First-principles data

Li2PbO2 (Imm2)
functional: r2SCAN
ρ_calc: 6.95 g/cm3
E_hull (compound itself excluded from the hull): 92 meV/atom
cohesive energy (E_coh): 3.93 eV per atom

Co3Ge (P6_3/mmc)
functional: r2SCAN
ρ_calc: 9.17 g/cm3
E_hull (compound itself excluded from the hull): 117 meV/atom
cohesive energy (E_coh): 4.45 eV per atom
DOS at the Fermi level: 0.87 per eV per atom

Ra4S3 (Pm-3m)
functional: r2SCAN+rVV10
ρ_calc: 5.86 g/cm3
cohesive energy (E_coh): 4.19 eV per atom
DOS at the Fermi level: 0.303 per eV per atom

Cs4Pu3O12 (Immm)
functional: r2SCAN
ρ_calc: 5.95 g/cm3
E_hull (compound itself excluded from the hull): 42 meV/atom
cohesive energy (E_coh): 4.83 eV per atom